cleavage of the IrCl–CO bond in gas-phase IrCl(CO) by PBE0-D3(BJ)//ωB97X-D3(BJ) (remark: not checked against measurements) => 0 K bond dissociation energy 2.84 eV
the gas-phase dissociation SbF2Br → SbFBr + F by CCSD(T)//ωB97X-D3(BJ) (remark: not checked against measurements) => 0 K bond dissociation energy 4.82 eV
gas-phase dissociation TiMeCl2 → TiCl2 + CH3 by B2GP-PLYP-D3(BJ)//ωB97X-D3(BJ) (remark: not checked against measurements) => 0 K bond dissociation energy 2.45 eV
gas-phase dissociation Al(iPr)Cl → Al(iPr) + Cl by PBE0-D3(BJ)//ωB97X-D3(BJ) (remark: not checked against measurements) => 0 K bond dissociation energy 3.81 eV